GeS [Cmcm], scheme: MBD-FI, parts: layers by HSE06+TS (on r2SCAN+rVV10's structures) -> interlayer binding energy at the HSE06+TS level 29.8 meV/Å²
Sb1 Si1 Te3 [R-3, no. 148], scheme: MBD-FI, parts: layers by HSE06+TS (on r2SCAN+rVV10's structures) -> interlayer binding energy at the HSE06+TS level 15.9 meV/Å²